## Mg2Cd4Te3Se3 in P1
PET-OMat-S (machine-learned potential) results
shear modulus (Hill average): 14.16 GPa
Young's modulus (Hill average): 37.89 GPa
highest zone-centre vibration of the computed cell: 271.1 cm⁻¹
energy of mixing from MgCd2Te3 and MgCd2Se3 in the Cc structure: 9.139 meV/atom
Poisson's ratio (Hill average): 0.338
longitudinal speed of sound in a polycrystal: 3.466 km/s